- stannite-type Cu2HgSnSe4, germanium atom occupying a tin lattice site, 1 in 4: DFT (r2SCAN) a 5.851 Å, unit cell dimension c 11.37 Å, average bond length at the dopant site (4 nearest neighbors) 2.429 Å, ΔV_atom/V_atom -1.481 %
- cubic TiRuFeGe [F-43m], thallium atom occupying a germanium lattice site, 1 in 8: hybrid DFT (HSE06) calculated widest band gap in the vicinity of the Fermi level 1.136 eV, calculated ε(lowest unoccupied) − ε(highest occupied) 0.000 eV